Simulation summary

r²SCAN predicts that an AuAg2SiSe4(100) slab (I-42m, no. 121) (8.7 Å film) has a density of states within about 0.2 eV of the Fermi level of 0.367 states/eV per atom.

r²SCAN+SOC predicts that the Cd_In defect in Mg2NbIn intermetallic (P4/mmm, no. 123) (1 in 8) has a density of states within about 0.4 eV of the Fermi level of 0.377 states/eV per atom.

GGA-PBEsol predicts that W substituting for Y in YVO4 (C2/c) (1 in 4) (remark: doubtful: two programs disagree under PBEsol) has a largest spin moment on one atom of 0.968 μB.

HSE predicts that FrPbBi intermetallic (Imm2, no. 44) has a lattice constant a of 7.275 Å, a lattice constant b of 7.481 Å, a lattice constant c of 10.43 Å, a density of 7.479 g/cm³, a mean distance to the nearest neighbour of 3.467 Å and a shortest distance between two atoms of 3.020 Å.

r²SCAN predicts that the (100) surface of Hf2WGa2 (P4/mbm) (10.3 Å film) has a work function of 4.16 eV.

HSE gives the Zr_Nb defect in Ta2NbCN2 (P3m1, no. 156) (1 in 4) a substitution energy of 0.44 eV.

GGA-PBEsol predicts that a (11-20)-oriented surface of SrMgAu2Zn2 intermetallic (P-3m1, no. 164) (6.7 Å film) has a computed band gap of 0.00 eV.

HSE gives antiperovskite Ba3SnO a computed gap between filled and empty levels of 0.000 eV.

vdW-DF3-opt1 predicts that NbAl17 intermetallic (R3m, no. 160) has a density of states within about 0.4 eV of the Fermi level of 0.432 states/eV per atom.

BEEF-vdW gives Zr5Ti5Ge6 (Amm2) a density of states within about 0.4 eV of the Fermi level of 0.661 states/eV per atom.

vdW-DF-C09 predicts that a (101)-oriented surface of Hf5MoRu4 intermetallic (P4/mmm, no. 123) (12.6 Å film) has a density of states within about 0.2 eV of the Fermi level of 0.586 states/eV per atom.

HSE06+D3(BJ) predicts that a 2D slab of neptunium selenide (NpSe3) (P21/m, no. 11) (2 layers) has an ionization energy of 5.85 eV.